Task: estimate the HSE06 ΔSCF on r2SCAN+rVV10 geometries result for a surface Hf atom (bonded to 6 O, and to F of the adsorbate; 1.4 Å below the adsorbate-free surface's top heavy atom) beside intact adsorbed hexafluoroacetylacetone (enol) on amorphous HfO2 surface with OH at an areal density of 6.7 nm⁻² (coverage 0.84 per nm²) (remark: its lab check passed, but had no case like this; one small patch, and a learned potential made the glass; its calibration, in a metal, may not carry over; at best metastable, as a reacted form is lower; a bond of the surface opens; less sure for a transition metal in a compound).
Answer: hafnium 4f7/2 ionisation energy referred to the adsorbate-free surface's vacuum level after calibration against a single measured line 21.48 eV

Q: What does r2SCAN meta-GGA give for fluorine substituting for oxygen in amorphous indium gallium zinc oxide (In:Ga:Zn = 1:1:2) (at an O site originally bonded to Ga at 1.90 Å, Zn at 2.08 Å, In at 2.09 Å, Zn at 2.25 Å) (remark: a learned potential made the glass; not checked against measurements; one site in one model; the ion has left its site, so it's more like an interstitial near a neutral vacancy; includes a lasting rearrangement of the glass)?
A: The Ec − ε(1−/1+) is -0.45 eV.

Task: estimate the r2SCAN+rVV10 result for one Ne atom on free-standing monolayer 1H-WSe2 with two Se vacancies, one in each face and as close as they can be (in its physisorption well).
Answer: distance from the centre plane of the sheet 3.71 angstrom, lateral offset from the center of the defect 0.05 angstrom, Ne Bader charge -0.02 e, d_min(guest Ne–sheet W) 4.03 angstrom, d_min(guest Ne–sheet Se) 3.73 angstrom and largest sheet-atom displacement 0.00 angstrom

Task: estimate the r2SCAN with a full core hole result for an O atom (neighbours Zn at 1.94 Å (which has 4 O), In at 2.07 Å (6 O), In at 2.14 Å (5 O)) in amorphous indium gallium zinc oxide with an atomic ratio of In:Ga:Zn = 3:1:1 (defect-free, quenched sample 1, 1 eV broadening, energy scale calibrated to ZnO's measured peak) (remark: not checked against measurements; a learned potential made the glass).
Answer: oxygen K-edge photoabsorption cross section at peak 1 of 3 1.04 Mb, X-ray absorption cross-section σ at the 2nd of 3 O K-edge peaks 0.65 Mb and O K-edge absorption cross section at the 3rd of 3 peaks 0.54 Mb